When randomly placed Ar atoms on Rh sites in Rh (space group Fm-3m) (5.8 per 100 lattice sites) is calculated with DFT (PBEsol), the typical d_NN(Ar–Ar) is 3.14 angstrom, the typical distance d(Ar–Rh) to the closest Rh atom is 2.68 angstrom and the typical d_NN(Rh–Rh) is 2.61 angstrom. When Ar randomly substituted for Ru in ruthenium aluminide (space group Pm3̄m, cubic) (defect-to-lattice-site ratio 6.1:100, corresponding to 12% of the ruthenium positions) is calculated with DFT (PBEsol) (remark: many defects may have changed form on relaxing), the typical d_NN(Ar–Ar) is 3.24 angstrom, the typical distance d(Ar–Ru) to the closest Ru atom is 2.71 angstrom, the typical distance d(Ar–Al) to the closest Al atom is 2.63 angstrom, the typical d_NN(Ru–Ru) is 2.95 angstrom, the typical distance d(Ru–Al) to the closest Al atom is 2.49 angstrom and the typical d_NN(Al–Al) is 2.83 angstrom.